{"formula": "CaNi", "sg": "Pm-3m", "xc": "r²SCAN", "enthalpy of formation [eV atom⁻¹]": 0.12}
{"formula": "ThSbTe", "sg": "P4/nmm, tetragonal", "xc": "r2SCAN+rVV10", "enthalpy of formation [eV atom⁻¹]": -1.23}
{"formula": "PbHfF8", "sg": "Cmmm", "xc": "r2SCAN+rVV10", "enthalpy of formation [eV atom⁻¹]": -3.02}
{"formula": "Cu2ThN2", "sg": "P-3m1, trigonal", "xc": "r²SCAN", "enthalpy of formation [eV atom⁻¹]": -0.54}
{"formula": "Zn2P2S6", "sg": "C2/m, monoclinic", "xc": "r2SCAN+rVV10", "enthalpy of formation [eV atom⁻¹]": -0.53}
{"formula": "PbGe2O6", "sg": "P-31m, trigonal", "xc": "r2SCAN+rVV10", "enthalpy of formation [eV atom⁻¹]": -1.62}
{"formula": "anhydrite (CaSO4)", "sg": "Cmcm, orthorhombic", "xc": "r2SCAN+rVV10", "enthalpy of formation [eV atom⁻¹]": -2.44, "experimental value": "formation enthalpy = -342.4 kcal/mol, or -2.475 eV/atom (anhydrite, 298 K)"}
{"formula": "ZnSO4", "sg": "Cmcm", "xc": "r²SCAN", "enthalpy of formation [eV atom⁻¹]": -1.57, "experimental value": "ZnSO4 (orthorhombic, Pnma): formation enthalpy = -978.2 kJ/mol, or -1.69 eV/atom (298 K)"}